Simulation summary

At the HISS level, a (11-20)-oriented surface of Ta2RuNiSi2 (#160) (8.1 Å thick) shows a computed smallest direct gap of 0.186 eV.
At the HSEsol level, a neutral Ti-on-Al antisite defect (site 1 of 3) in Ti2Cu3Al3 (#47) (32-atom simulation cell) (remark: doubtful: the average over energy may be far from the value at the Fermi level itself, and can even change the other way) shows a density of states within about 0.4 eV of the Fermi level of 0.540 states/eV per atom.
At the r²SCAN level, a (100)-oriented surface of NiHfAs2 (#129) (5.7 Å thick) shows a surface energy of 1.33 J/m2.
According to HSE06, a substitutional Fe impurity at the Co site (9-fold site) in Co5Sn7 (#107) (1 of 15 replaced) has a substitution energy of 1.43 eV.